* CaMgPH in R-3m, #166, -1% biaxial strain in the (11-20) plane: MACE-MPA-0 (machine-learned potential) lowest Γ-point phonon frequency excluding acoustic modes (imaginary reported as negative) 117.7 cm^-1
* boron monoselenide (BSe) in Fm-3m, #225: vdW-DF3-opt2 (remark: doubtful: it includes the strain energy of another functional's geometry) E<sub>form</sub> 0.86 eV/atom
* La<sub>2</sub>Rh<sub>2</sub>Ag in P2/m, #10, -1.2% biaxial strain in the (001) plane: HSE06 hybrid DFT electronic density of states near the Fermi level (within about 0.2 eV) 0.448 states/eV per atom
* Ba2SbBr in R-3m: DFT (PBEsol) E<sub>form</sub> -1.59 eV/atom